Simulation summary

At the r2SCAN meta-GGA level, neutral Sn$_\text{Ga}$ in Y$_{5}$Ga$_{2}$Sn intermetallic (Fmmm) (32-atom cell) shows an average outward displacement of the defect's nearest neighbors of 0.071 Å and a largest atomic shift in the host crystal of 0.096 Å.